Computed values

Compound, Symmetry, Theory, Result
ScCeS3, Pnma, r²SCAN, "largest local spin moment inside an integration sphere 0.97 μ_B; altermagnetic stabilisation energy, min E_other − min EAM -0.1 meV per magnetic atom"
Zn4Pt2Pd, I4/mmm, r²SCAN, mean atoms-in-molecules (AIM) charge on Pd -0.44 e; mean atoms-in-molecules (AIM) charge on Pt -0.87 e; mean atoms-in-molecules (AIM) charge on Zn 0.54 e
In2SiTe6, C2/c, r2SCAN+rVV10, average volume of indium atoms by Bader partitioning 22.8 Å^3; average volume of silicon atoms by Bader partitioning 15.8 Å^3; average volume of tellurium atoms by Bader partitioning 43.7 Å^3
MgPo, F-43m, r2SCAN+rVV10 shifted to the HSE06 gap, direct contribution to the absorption coefficient at 589 nm 3.0 per μm; maximum theoretical PV efficiency for a 0.5-micrometer-thick absorber (direct absorption only) 23.7 %
Co8CrZr3, R3m, r²SCAN, DOS at EF 1.01 per eV per atom
AmCuTlSe3, Cmcm, r2SCAN+rVV10, magnitude of the Cu spin magnetic moment with spin-orbit coupling 0.19 μ_B; magnitude of the Am spin magnetic moment with spin-orbit coupling 5.55 μ_B; magnitude of the Se spin magnetic moment with spin-orbit coupling 0.15 μ_B
SnInYLa, Amm2, r²SCAN, In 5s electron count per atom (filled states) 1.1; centroid of the occupied In 5s PDOS (EF = 0) -5.46 eV; In 5p electron count per atom (filled states) 2.2; centroid of the occupied In 5p PDOS (EF = 0) -1.80 eV; Sn 5s electron count per atom (filled states) 1.3; centroid of the occupied Sn 5s PDOS (EF = 0) -7.45 eV
In3IrMg3, P63/mmc, r²SCAN, absorption cross section per unit volume of a small sphere in water from 400 to 700 nm 13 μm²/μm³; absorption cross section per unit volume of a small sphere in water from 700 to 1350 nm 4.1 μm²/μm³